Crystal, Symmetry, Theory, Calculated energy gap [eV]
cubic Cs3 Sb1 Te4, I-43m, DFT-HSE06, 1.54
tetragonal Ge1 Sc1 V2, P4/mmm, DFT-r2SCAN, 0.00
monoclinic Cl2 Cs2 I4 Pt1, C2/m, DFT-HSE06, 1.28
SiP2O7, C2/c, DFT-HSE06, 8.04
monoclinic Al1 Bi1 O3, Cm, an optimally tuned hybrid with spin-orbit coupling, 3.10
tetragonal Bi1 Mg1 Na1 Se1 Sr1, P4/nmm, vdW-DF3-opt2, 0.69
tetragonal I1 O4 P1, I-4, DFT-HSE06, 3.62
triclinic Al2 K1 O6 Sb1, P1, DFT-r2SCAN, 3.53
trigonal Ag2 F6 Li1, P3, DFT-HSE06, 1.97
cubic Cr4 Fe1 Li1 S8, F-43m, DFT-HSE06, 1.45
rhombohedral As1 Co3 P1, R3m, r2SCAN+rVV10, 0.00
YMoSe3, P4/mmm, r2SCAN+rVV10, 0.00
Li4O(O2), Pnma, DFT-r2SCAN, 3.09
monoclinic Ba1 Mg1 Se6 Sn2, P21/c, DFT-r2SCAN, 1.74
cubic Ba1 O3 Ta1, Pm-3m, DFT-PBEsol, 0.00
monoclinic Al5 Ca2 F19, P21/m, DFT-HSE06, 9.37
tetragonal Mn1 O4 Y1, I41/amd, DFT-r2SCAN, 1.45
K7P3, P63/mmc, DFT-HSE06, 0.55
tetragonal Ge1 Hf4 O16 Zr3, P-4m2, DFT-HSE06, 5.55
orthorhombic O4 Ti1 V2, Fmm2, r2SCAN+U, 0.88
monoclinic Al2 Ge2 Mn1 Mo1, C2, DFT-r2SCAN, 0.00
tetragonal Cs4 I2 O1, I4/mmm, DFT-HSE06, 2.02
cubic Ba3 Hf2 O12 Re2 Sr1, Pn-3m, DFT-r2SCAN, 0.55
monoclinic Ag3 Nb1 Ni1 O5, P2/c, r2SCAN+U, 1.55